Calculations on gaseous TiCl3(NMe2) (name: trichloro(dimethylamido)titanium) with ωB97M-V//ωB97X-D3(BJ) (remark: not checked against measurements; unsure, as CCSD(T) disagrees) yield an adiabatic electron affinity of 2.34 eV and an anion vertical detachment energy of 2.76 eV.
With PBE0-D3(BJ)//ωB97X-D3(BJ), we obtain for gaseous S(NMe2)2 (name: bis(dimethylamido)sulfur) (remark: not checked against measurements; the ion is at best metastable) an adiabatic electron affinity (the anion is in loosely held pieces) of -0.42 eV and an anion vertical detachment energy (the anion is in loosely held pieces) of 1.99 eV.
Calculations on gaseous W(CO)5(PMe3) (name: pentacarbonyl(trimethylphosphine)tungsten) with B2GP-PLYP-D3(BJ)//ωB97X-D3(BJ) (remark: not checked against measurements; more diffuse functions might bind the anion more) yield an adiabatic electron affinity of 0.08 eV and an anion vertical detachment energy of 0.08 eV.
With ωB97M-V//ωB97X-D3(BJ), we obtain for gaseous Zr(NHMe)(NMe2)2 (name: bis(dimethylamido)(methylamido)zirconium) (remark: not checked against measurements) an adiabatic electron affinity (the anion is rearranged) of 0.10 eV.
With r²SCAN-D4//ωB97X-D3(BJ), we obtain for gaseous AgBr (name: silver monobromide) an adiabatic electron affinity of 1.68 eV.
Calculations on gaseous WOCl4(py) (name: tetrachlorooxo(pyridine)tungsten) with ωB97M-V//ωB97X-D3(BJ) (remark: not checked against measurements; far from the other functionals) yield an adiabatic electron affinity of 3.42 eV.